With r2SCAN+rVV10, we obtain for H in place of N at the 180° domain wall on (10-10) in wurtzite AlN (the zigzag inversion boundary IDB*, charge +2, one defect per 93 Å² of wall, wall moving held flat) (remark: not checked against measurements) an Eb of the pristine domain wall (same wall area) of 3.109 eV.

With r2SCAN+rVV10, we obtain for Al in place of Hf paired with a vacancy of O at the 180° domain wall on (010) in polar orthorhombic (Pca21) Hf0.5Zr0.5O2 (with the tetragonal pattern kept and the polar layers in register, cations ordered in planes that alternate along c, charge +1, defect at (0, 0, 0) and (-0.25, -0.25, -0.25) of the non-polar parent's cell, 3-fold O site, one defect per 53 Å² of wall, wall moving with oxygen staying in its cation tetrahedron) (remark: not checked against measurements) an Eb of the pristine domain wall (same wall area) of 0.141 eV.